Task: estimate the PBEsol result for Zn3LaSi [No. 42].
Answer: electronic DOS in a window of about ±0.4 eV centered on the Fermi energy 0.292 states/eV per atom

Q: What does PBEsol give for Ru4Sr2Si2AsP [No. 38] (remark: doubtful: it relaxed to a cell whose proportions differ from the given one's by over 8%)?
A: The electronic DOS in a window of about ±0.4 eV centered on the Fermi energy is 0.452 states/eV per atom, the VRH shear modulus G is 71.96 GPa, the VRH-averaged elastic modulus E is 172.6 GPa, the frequency of the highest optical mode at Γ in the computed cell is 398.2 cm^-1, the energy relative to the composition-weighted average of SrRu2SiP and SrRu2SiAs in their I4mm forms is -0.093 meV per atom and the Poisson's ratio ν_H in the Hill approximation is 0.199.